crystal, symmetry, system, method, remark, result
dimanganese boride, I4/mcm, "Fe_{Mn} defect, 1-in-16 replacement", GGA-PBEsol, -, D(E) averaged from about 0.4 eV below to about 0.4 eV above E_F 0.986 states/eV per atom; near-E_F spin polarization 1.30 %; net μ_spin per cell 0.100 Bohr magnetons
Ba2Mg17, R-3m, -, HSE, -, D(E) averaged from about 0.4 eV below to about 0.4 eV above E_F 0.439 states/eV per atom
Sc2Rh5CuB2, P4/mbm, -, HSE, -, D(E) averaged from about 0.4 eV below to about 0.4 eV above E_F 0.346 states/eV per atom
PdIn, Pm-3m, -, r2SCAN+SOC, -, D(E) averaged from about 0.4 eV below to about 0.4 eV above E_F 0.321 states/eV per atom
Pd4Ag3, Immm, -, r2SCAN+SOC, -, D(E) averaged from about 0.4 eV below to about 0.4 eV above E_F 0.780 states/eV per atom
TaWMoP3, Pmm2, "neutral Vac_{Ta} defect (site 2 of 2), 48-atom host supercell", HSE, -, D(E) averaged from about 0.4 eV below to about 0.4 eV above E_F 0.304 states/eV per atom
HfRuSi, Pnma, -, r2SCAN+SOC, -, D(E) averaged from about 0.4 eV below to about 0.4 eV above E_F 0.367 states/eV per atom
Pt2Te3, C2/m, "Ag_{Pt} defect (next to 6 Te), 1-in-12 replacement", r2SCAN+D3(BJ)-ATM, -, D(E) averaged from about 0.4 eV below to about 0.4 eV above E_F 0.387 states/eV per atom
Ti2Ni4CdGa, P4/mmm, -, HSE, -, D(E) averaged from about 0.4 eV below to about 0.4 eV above E_F 0.560 states/eV per atom
Ta2WV3C6, C2/m, "neutral Va_{Ta} defect, 24-atom host supercell", rev-vdW-DF2, -, D(E) averaged from about 0.4 eV below to about 0.4 eV above E_F 0.421 states/eV per atom
LaCrFeP2, I-4m2, "Co_{Fe} defect, 1-in-5 replacement", r²SCAN, doubtful, D(E) averaged from about 0.4 eV below to about 0.4 eV above E_F 0.450 states/eV per atom; near-E_F spin polarization -5.82 %; net μ_spin per cell 17.22 Bohr magnetons; maximum spin magnetic moment on a single atom 2.116 Bohr magnetons
MgPd5Ga, P4/mmm, "neutral Pd_{Mg} defect, 28-atom host supercell", r²SCAN, -, D(E) averaged from about 0.4 eV below to about 0.4 eV above E_F 0.658 states/eV per atom